DFT results

When Ir diffusing along the (10-12)[1-210] STGB of hcp Ru is calculated with RPBE (remark: the same calculation in r2SCAN missed its lab check), the migration barrier of the Ir_Ru–V_Ru complex in the [1-210] direction is 2.12 eV and the migration barrier of the Ir_Ru–V_Ru complex in the [10-1-1] direction is 2.54 eV.